Simulation summary

Within GGA-PBE, a neutral barium vacancy in ordered Ba0.5Sr0.5Hf0.5Ti0.5O3 in F-43m (simulation box of 40 atoms) (remark: doubtful: the moment doesn't fit the electron count, so bands are partly filled on this k-mesh) is found to have a cell spin magnetic moment of 0.540 Bohr magnetons and a maximum site-projected spin moment of 0.025 Bohr magnetons.
Within GGA-PBEsol, a bismuth-on-hafnium substitution (site 2 of 2) in ordered HfGe0.5Si0.5O4 in I-4 (on 1 of 4 sublattice sites) (remark: doubtful) is found to have a cell spin magnetic moment of 0.136 Bohr magnetons and a maximum site-projected spin moment of 0.028 Bohr magnetons.
Within PBE+D3(BJ), a selenium-on-nitrogen substitution in willemite-II Si3N4 in I-43d (on 1 of 16 sublattice sites) (remark: doubtful) is found to have a cell spin magnetic moment of 0.124 Bohr magnetons and a maximum site-projected spin moment of 0.014 Bohr magnetons.
Within GGA-PBEsol, a gallium-on-carbon substitution (2-fold site) in rhombohedral B4C (on 1 of 12 sublattice sites) (remark: doubtful) is found to have a cell spin magnetic moment of 0.106 Bohr magnetons and a maximum site-projected spin moment of 0.011 Bohr magnetons.
Within rVV10, C substituting for N (site 1 of 2) in BN in P-6m2 (3.12% C) is found to have a cell spin magnetic moment of 1 Bohr magnetons and a maximum site-projected spin moment of 0.210 Bohr magnetons.
Within GGA-PBE, a neutral aluminum vacancy in AlP in Imm2 (-1% biaxial strain in the (110) plane, 32-atom supercell) (remark: doubtful: the moment doesn't fit the electron count, so bands are partly filled on this k-mesh) is found to have a cell spin magnetic moment of 1.889 Bohr magnetons and a maximum site-projected spin moment of 0.402 Bohr magnetons.
A phosphorus-on-oxygen substitution (site 2 of 6) in ordered Mg0.125Cd0.125Zn0.75O in Cm (on 1 of 16 sublattice sites) was studied in RPBE+D3 (remark: doubtful), where its cell spin magnetic moment equals 0.333 Bohr magnetons and its maximum site-projected spin moment equals 0.085 Bohr magnetons.
Within GGA-PBEsol, a neutral gallium vacancy in ordered Al0.5Ga0.5N in P-4m2 (simulation box of 32 atoms) (remark: doubtful: the cell, or its vacuum, may be too small for this result) is found to have a cell spin magnetic moment of 1 Bohr magnetons and a maximum site-projected spin moment of 0.334 Bohr magnetons.
Within GGA-PBE, a neutral indium vacancy in AlIn2Cu3O6 in C2/m (simulation box of 36 atoms) (remark: doubtful: the moment doesn't fit the electron count, so bands are partly filled on this k-mesh) is found to have a cell spin magnetic moment of 0.812 Bohr magnetons and a maximum site-projected spin moment of 0.175 Bohr magnetons.
Within GGA-PBE, a tin-on-aluminum substitution in AlAgCs2Cl6 in Fm-3m (on 1 of 4 sublattice sites) (remark: doubtful) is found to have a cell spin magnetic moment of 0.380 Bohr magnetons and a maximum site-projected spin moment of 0.094 Bohr magnetons.
Sc2Y2Si2O9F in P1 (middle pair) was studied in PW91 (remark: doubtful: the moment doesn't fit the electron count, so bands are partly filled on this k-mesh), where its cell spin magnetic moment equals 0.865 Bohr magnetons and its maximum site-projected spin moment equals 0.336 Bohr magnetons.
Within GGA-PBEsol, a neutral zinc antisite on the gallium site in ordered Cd0.5Zn0.5Ga2O4 in F-43m (simulation box of 28 atoms) is found to have a cell spin magnetic moment of 0.999 Bohr magnetons and a maximum site-projected spin moment of 0.127 Bohr magnetons.
Al substituting for Zn in MgZnSiO4 in I212121 (1 in 4) was studied in GGA-PBEsol (remark: doubtful), where its cell spin magnetic moment equals 0.282 Bohr magnetons and its maximum site-projected spin moment equals 0.037 Bohr magnetons.
A neutral beryllium vacancy (site 2 of 2) in ZnBe3O4 in I-42m (+0.5% biaxial strain in the (001) plane, 40-atom supercell) was studied in r2SCAN meta-GGA, where its cell spin magnetic moment equals 2 Bohr magnetons and its maximum site-projected spin moment equals 0.263 Bohr magnetons.
A neutral Ta vacancy in Li2TaNbO6 in R3 (40-atom cell) was studied in WC, where its cell spin magnetic moment equals 5 Bohr magnetons and its maximum site-projected spin moment equals 0.826 Bohr magnetons.
Within GGA-PBEsol, a neutral silicon vacancy (site 3 of 3) in Pb3GeSi3C5 in P3m1 (simulation box of 36 atoms) (remark: doubtful: the moment doesn't fit the electron count, so bands are partly filled on this k-mesh) is found to have a cell spin magnetic moment of 0.500 Bohr magnetons and a maximum site-projected spin moment of 0.026 Bohr magnetons.